Simulation summary

compound & system & functional & remark & intrinsic-atomic-orbital (IAO) charge of Si (ground state) [e] \\
\hline
structural model 3 of SiO2 on (001)-oriented Si & Si atom (bonded to 1 H at 1.48 Å and 3 Si at 2.31 to 2.33 Å; bonded to the added H; 2.1 Å into the Si from the interface) at a Si vacancy with added 3 H (charge 0; spin moment 1 μB; 3.3 Å into the Si from the interface) in a stack & HSE & one small model of the interface & -0.01 \\